Simulation summary

[MACE-MPA-0 (machine-learned potential)] BeCdHgSe₃ in P3m1: formation energy = -0.42 eV per atom
[r²SCANh] langasite-type Sr₃Fe₃Si₂SbO₁₄, spins 120° order: net magnetic moment = 0.00 μB per atom
[PET-OMAD-S+D3(BJ) (machine-learned potential)] AgAlGeS₄ in I-4 (remark: without LO-TO splitting): highest zone-center phonon frequency = 453 cm⁻¹
[DFT (r2SCAN)] Rb2CuTlF6 in Fm-3m: volume = 16.4 Å³ per atom